Compound  Space group  Case  Functional  Result
tetragonal Sc5PdGa4  P4/mmm, no. 123  -  PET-OMAD-S (machine-learned potential)  lowest optical-branch frequency at the BZ center (negative for an imaginary mode) 66.45 1/cm
monoclinic LaZnAl  C2/m, no. 12  (110) facet, d_slab = 7.9 Å  v2-sregTM  E_vac − E_F 3.2 eV